Computed values

Q: What does r2SCAN+rVV10 give for a single Co adatom on the Al(111) surface whose outermost layer is one-quarter Pt (remark: a lower site may have been missed; the adatom is metastable, as it's lower once it enters or rearranges the surface; functionals disagree on its spin; the added element's arrangement is assumed)?
A: The shortest interatomic distance to Al at the equilibrium adsorption site (lowest in energy) is 2.43 Å, the vertical adatom height in the most favourable adsorption site, referenced to the clean surface's outermost atom is 1.79 Å and the adatom local spin magnetic moment, magnitude, by Hirshfeld analysis at the energetically most favorable site is 2.05 μB.